Calculated properties

Calculations on (In, Ta) co-doped anatase TiO2 (1 In_Ti + 1 Ta_Ti in 16 f.u.) (most stable configuration found, fully relaxed, Pm symmetry, ideal anatase axes, a ≤ b) with DFT (PBEsol) (remark: the same calculation in PBEsol on the r2SCAN+rVV10 structure missed its lab check) yield an optical relative permittivity parallel to a of 6.52, a bb component of the electronic dielectric tensor of 6.48 and an optical dielectric constant along the c axis of 5.95.
Calculations on the abstraction Ta(CH3O)5(g) + F(g) → Ta(CH3O)4(HCHO)(g) + HF(g) with ωB97M-V//ωB97X-D3(BJ) (remark: this method missed its lab check on activation energies; the saddle lies below the separated products) yield a H(TS) − H(separated reactants) at 298 K on the doublet (S = 1/2) surface of -193.8 kJ/mol.
Calculations on the F–Fe complex (F_i–Fe_Ga) in gallium nitride (charge -1, spin 5/2, about Cs symmetry, nucleus: Fe with 1 F at 1.95 Å and 4 N at 1.98 to 2.06 Å, part of the defect and with the most spin) with HSE06 hybrid DFT (remark: transition-metal guests' couplings missed their lab check; the orbital term is left out, and may be large) yield an isotropic component of the ⁵⁷Fe A tensor of -17.3 MHz and an axial component T of the ⁵⁷Fe hyperfine tensor (A∥ = a_iso + 2T) of 0.08 MHz.
Calculations on the aqueous conversion of [Hg(C3H2O4)2(H2O)]²⁻ (distorted seesaw, singlet, ligand bound by 3 carboxyl O) to [Hg(C3H2O4)2]²⁻ (tetrahedral, singlet, ligand bound by 4 carboxyl O) (balanced by liquid water; ligand, in any protonation state: malonate) with PBE0-D3(BJ)/SMD//B3LYP-D4 with no outer waters (remark: not checked against measurements) yield a ΔG° at 25 °C of 2.7 kJ/mol.